{"formula": "CuB31N32", "sg": "Imm2", "xc": "r²SCAN+rVV10", "magnetic moment [μB/atom]": 0.00}
{"formula": "orthorhombic La5As4Te", "sg": "Immm", "xc": "r²SCAN+rVV10", "magnetic moment [μB/atom]": 0.00}
{"formula": "monoclinic CsAsSe2", "sg": "P2_1/c", "xc": "r²SCAN+rVV10", "magnetic moment [μB/atom]": 0.00}
{"formula": "tetragonal ScMo", "sg": "P4/nmm", "xc": "PBEsol", "magnetic moment [μB/atom]": 0.00}
{"formula": "olivine-type BeAl2O4", "xc": "HSE06", "magnetic moment [μB/atom]": 0.00}
{"formula": "rhombohedral Dy2InTe", "sg": "R-3m", "xc": "r²SCAN+rVV10", "remark": "4f moments left out", "magnetic moment [μB/atom]": 0.00}
{"formula": "LiTaF6", "sg": "R-3", "xc": "r²SCAN+rVV10", "magnetic moment [μB/atom]": 0.00}
{"formula": "InNbO3", "sg": "R-3", "xc": "HSEsol", "magnetic moment [μB/atom]": 0.00}
{"formula": "monoclinic ordered As2Te1.5S1.5", "sg": "Cm", "xc": "r²SCAN+rVV10", "magnetic moment [μB/atom]": 0.00}
{"formula": "monoclinic Mo3P", "sg": "C2/m", "xc": "r2SCAN", "magnetic moment [μB/atom]": 0.00}
{"formula": "tetragonal ordered ZnGe0.5Si0.5As2", "sg": "I-4", "xc": "HSE06", "magnetic moment [μB/atom]": 0.00}
{"formula": "tetragonal SrIn4", "sg": "I4/mmm", "xc": "r²SCAN+rVV10", "magnetic moment [μB/atom]": 0.00}
{"formula": "tetragonal SrIn6", "sg": "P4/nbm", "xc": "r²SCAN+rVV10", "magnetic moment [μB/atom]": 0.00}
{"formula": "triclinic Cu4O(AsO4)2", "sg": "P-1", "xc": "r2SCAN", "magnetic moment [μB/atom]": 0.00}
{"formula": "Mg16TiSn7Ge8P32", "sg": "I-4", "xc": "r²SCANh", "magnetic moment [μB/atom]": 0.00}
{"formula": "tetragonal Fe2RhB2", "sg": "P4/mbm", "xc": "r2SCAN", "remark": "the magnetic order is undecided", "magnetic moment [μB/atom]": 1.14}